DFT results

intermetallic Mg9In2Sn (P4/mmm), neutral Vac_Mg (site 4 of 4), 24-atom cell, from the pure elements | GAM | E_form 1.41 eV
calcium titanium tungsten oxide (CaTi2WO8) (C2/m) | PBEsol | average volume per atom 12.0 Å3/atom